First-principles data

According to DFT (LDA), a (100)-oriented film of K₂NaScF₆ (thickness of about 12 Å, with substitution of the outermost F by Cl) has an ionization energy of 7.68 eV.